Simulation summary

1. Au2CdGeS4 [Pmn21], -0.8% biaxial strain in the (100) plane: DFT (PBEsol) (remark: doubtful) hole mass (harmonic mean over directions) 0.714 m_e